PBE+D3(BJ) run on MoWV2S8 in P-6m2, No. 187, -2% uniaxial strain along [1-100] finished: calculated E_gap = 0.00 eV